DFT results

ZrP (space group Fm-3m) by r²SCAN (remark: doubtful) => electron-phonon coupling constant λ 0.775, 300 K electron mean free path 3.613 nm
PtAl3 (space group P21/m) by r²SCAN => electron-phonon coupling constant λ 0.549, 300 K electron mean free path 7.624 nm
AgAl5 (space group C2/m), on the lattice of NiAl5 by r²SCAN => electron-phonon coupling constant λ 0.351, 300 K electron mean free path 17.77 nm
Au5Sn (space group C2) by GGA-PBEsol => electron-phonon coupling constant λ 0.438, 300 K electron mean free path 9.901 nm
orthorhombic WMoGe₂Si₂ (space group Amm2) by r²SCAN => electron-phonon coupling constant λ 0.120, 300 K electron mean free path 30.17 nm
cubic PtPd₆Ag (space group Fm3̄m), with the lattice vectors of PtPd₆Cu by r²SCAN => electron-phonon coupling constant λ 0.291, 300 K electron mean free path 8.366 nm
orthorhombic ZrHf₃C₄ (space group Pmmm) by GGA-PBEsol => electron-phonon coupling constant λ 0.178, 300 K electron mean free path 22.62 nm
cubic MoSi (space group P2₁3) by GGA-PBEsol => electron-phonon coupling constant λ 0.908, 300 K electron mean free path 1.680 nm